Simulation summary

Calculations on the reaction Si-H + H2S → Si-SH + H2 of one molecule with one Si-H bond in hydrogenated a-Si containing 10 atomic percent hydrogen (represented by H₁₂Si₁₀₈) (d(Si–H) = 1.49 Å, site selected for a low-lying TS, Si attacked (1 H + 3 Si), H leaving (bonded to 1 Si)) with r2SCAN on r2SCAN+rVV10 geometries (remark: barely checked against measurements; a learned potential made the glass; other bonds change too; some cells of the glass have a lower form; probably about 0.2 eV too low, to judge by coupled cluster on molecules) yield a TS energy (relative to the isolated molecule and bare glass) of 1.59 eV. Calculations on the reaction Si-O + HCl → Si-Cl + H-O of one molecule with one Si-O bond in compacted amorphous SiO₂ (scission of a representative 1.63 Å bond, with 4 O around the attacked silicon and 2 Si subtending 124° at the leaving oxygen) with rev-vdW-DF2 on r2SCAN+rVV10 geometries (remark: barely checked against measurements; the glass is a bond-switching model; probably about 0.2 eV too low, to judge by coupled cluster on molecules; the attacked bond doesn't fully break) yield a TS energy (relative to the isolated molecule and bare glass) of 2.22 eV and an energy barrier relative to the most stable pre-reaction complex at the bond of 0.89 eV. With r2SCAN+rVV10, we obtain for the reaction PH3(g) → PH2* + H* (dissociative adsorption; PH2 goes to the In atom and H to the As atom) at two bonded surface atoms (bare In and bare As) on adsorbate-free GaAs(110) (1.35 nm² surface cell) (remark: this method missed its lab check on barriers) an apparent activation energy (TS relative to the separated reactants) of 0.72 eV and a reverse barrier of 1.20 eV. Calculations on the reaction As-Se + HCl → As-Cl + H-Se of one molecule with one As-Se bond in As₂Se₃ (amorphous) (for one 2.42 Å As–Se bond chosen for its low-energy transition state, attacked As coordinated by 3 Se, leaving Se by 2 As, As–Se–As angle 105°) with r2SCAN on r2SCAN+rVV10 geometries (remark: barely checked against measurements; a learned potential made the glass; probably about 0.2 eV too low, to judge by coupled cluster on molecules; the attacked bond doesn't fully break) yield a TS energy (relative to the isolated molecule and bare glass) of 0.59 eV and an energy barrier relative to the most stable pre-reaction complex at the bond of 0.67 eV. With r2SCAN on r2SCAN+rVV10 geometries, we obtain for the reaction Si-O + H2 → Si-H + H-O of one molecule with one Si-O bond in Si₃₀B₈O₇₂ model of borosilicate glass with four B for every 15 Si (scission of a representative 1.63 Å bond, with 4 O around the attacked silicon and 2 Si subtending 126° at the leaving oxygen) (remark: barely checked against measurements; the glass is a bond-switching model; probably about 0.2 eV too low, to judge by coupled cluster on molecules) a TS energy (relative to the isolated molecule and bare glass) of 2.72 eV and an energy barrier relative to the most stable pre-reaction complex at the bond of 2.69 eV. With r2SCAN+rVV10, we obtain for the etch step (*N)2(*NH)SiF + HCl(g) → (*N)(*NH)SiClF + *NH (HCl breaking the Si-N back bond (to *N)) on NH₂/NH-terminated a-Si₃N₄ (4.3 NH₂ nm⁻², 4.3 NH nm⁻²) (Si center, neighbors before reaction F (1.61 Å), N (1.70 Å), N (1.78 Å) and N (1.82 Å), scission of the 1.78 Å bond, 1.16 nm² cell) (remark: this method missed its lab check on barriers; a higher saddle may lie on the way; its edge-sharing tetrahedra may be unusually reactive; one patch of a glass that a learned potential made; one site of one small amorphous model; the saddle covers only part of the step; the surface is metastable, as it has a lower form) an E(TS) − E(separated reactants) of 0.27 eV and a reverse barrier of 1.16 eV. Calculations on the reaction Si-O + H2S → Si-SH + H-O of one molecule with one Si-O bond in Si₂N₂O (amorphous) (for one representative 1.64 Å Si–O bond, attacked Si coordinated by 1 O and 3 N, leaving O by 2 Si, Si–O–Si angle 114°) with rev-vdW-DF2 on r2SCAN+rVV10 geometries (remark: barely checked against measurements; a learned potential made the glass; probably about 0.2 eV too low, to judge by coupled cluster on molecules; the highest of 2 saddles; the attacked bond doesn't fully break) yield a TS energy (relative to the isolated molecule and bare glass) of 3.46 eV. With r2SCAN+rVV10, we obtain for the reaction Si-Si + HBr → Si-Br + H-Si of one molecule with one Si-Si bond in non-crystalline SiOₓ of composition x = 1.75 (Si₄₀O₇₀ cell) (averaged over 3 representative bonds) (remark: barely checked against measurements; the glass is a bond-switching model; probably about 0.2 eV too low, to judge by coupled cluster on molecules; many such bonds gave no path) a TS energy (relative to the isolated molecule and bare glass) of 2.01 eV and an energy barrier relative to the most stable pre-reaction complex at the bond of 1.45 eV.